Calculations on MgVRh<sub>2</sub> [P4/mmm] with optB86b-vdW (remark: doubtful: it includes the strain energy of another functional's geometry) yield a ΔH<sub>f</sub> of -0.44 eV/atom.
Calculations on Zr2VC3 [I4/mmm] with LDA yield a ΔH<sub>f</sub> of -0.65 eV/atom.
With PBEsol, we obtain for Rh2In3 [P-3m1] a ΔH<sub>f</sub> of -0.37 eV/atom.
With r2SCAN, we obtain for Ba<sub>4</sub>Zr<sub>3</sub>O<sub>10</sub> [I4/mmm] a ΔH<sub>f</sub> of -3.51 eV/atom.
With PET-OMat-S (machine-learned potential), we obtain for Ta<sub>3</sub>MoCo<sub>2</sub> [Fmm2] a ΔH<sub>f</sub> of -0.20 eV/atom.
With LAK, we obtain for LaTaSi [P4/nmm] a ΔH<sub>f</sub> of -0.55 eV/atom.
With PET-OMAD-S (machine-learned potential), we obtain for ZrSi<sub>4</sub>C<sub>5</sub> [I-4] a ΔH<sub>f</sub> of -0.10 eV/atom.
Calculations on BaScCu<sub>2</sub>Si<sub>2</sub> [P-3m1] with PBEsol yield a ΔH<sub>f</sub> of -0.55 eV/atom.
With r2SCAN, we obtain for Cu2GaBSe4 [I-4] a ΔH<sub>f</sub> of -0.37 eV/atom.
With GAM, we obtain for Sr<sub>3</sub>PbS<sub>4</sub> [Pmmm] (remark: doubtful: it includes the strain energy of another functional's geometry) a ΔH<sub>f</sub> of -1.49 eV/atom.
Calculations on CuAsTe [P-3m1] with PBEsol yield a ΔH<sub>f</sub> of 0.04 eV/atom.
With SevenNet-0 (machine-learned potential), we obtain for ScPt2Ga4 [R-3m] a ΔH<sub>f</sub> of -0.77 eV/atom.
With MACE-MPA-0 (machine-learned potential), we obtain for MnFePdGa [F-43m] a ΔH<sub>f</sub> of -0.20 eV/atom.
Calculations on CaNbP<sub>2</sub> [R-3m] with PET-OMAD-S (machine-learned potential) yield a ΔH<sub>f</sub> of -0.98 eV/atom.
With PBEsol, we obtain for AgGaGeSe<sub>4</sub> [I-4] a ΔH<sub>f</sub> of -0.35 eV/atom.
With MACE-MPA-0 (machine-learned potential), we obtain for La3YO8 [Cm] a ΔH<sub>f</sub> of -3.03 eV/atom.
With PBEsol, we obtain for FrRb<sub>2</sub>I<sub>2</sub>Br [Cm] a ΔH<sub>f</sub> of -1.70 eV/atom.
With r2SCAN, we obtain for LiNaCl<sub>2</sub> [I-42d] a ΔH<sub>f</sub> of -2.02 eV/atom.
With rev-vdW-DF2, we obtain for Zr<sub>2</sub>GeN [P6<sub>3</sub>/mmc] a ΔH<sub>f</sub> of -1.31 eV/atom.
With PBEsol, we obtain for Li<sub>2</sub>HgSiS<sub>3</sub>Se [Cm] a ΔH<sub>f</sub> of -0.84 eV/atom.
Calculations on GeSeSO<sub>8</sub> [Cm] with r2SCAN+rVV10 yield a ΔH<sub>f</sub> of -1.07 eV/atom.
Calculations on Cu2HgGeTe3Se [Cm] with PBEsol yield a ΔH<sub>f</sub> of -0.11 eV/atom.
With LDA, we obtain for MoCoRh<sub>5</sub>Ga [Pmmm] a ΔH<sub>f</sub> of -0.29 eV/atom.
Calculations on TaCo<sub>2</sub>B<sub>4</sub> [Immm] with r2SCAN yield a ΔH<sub>f</sub> of -0.48 eV/atom.